Simulation summary

[rev-vdW-DF2] breakdown of CH2C(C)CH already adsorbed on ruthenium (10-11) into CH2CCH* and adsorbed C: C-C distance in the transition state (breaking bond) = 1.83 Å, magnitude of the transition state's imaginary frequency (rigid slab) = 376 cm-1, net Bader charge on the adsorbate in the transition state = -1.04 e, zero-point correction to the forward barrier = -0.05 eV